- monoclinic MnInCa3O6 (C2/c): PBE+U theoretical gap between filled and empty bands at the mesh's k-points, which can be wider than the band gap (0 if under 0.1 eV) 1.34 eV
- cubic MnCd6O8 (Fm-3m): PBE+U theoretical gap between filled and empty bands at the mesh's k-points, which can be wider than the band gap (0 if under 0.1 eV) 0.15 eV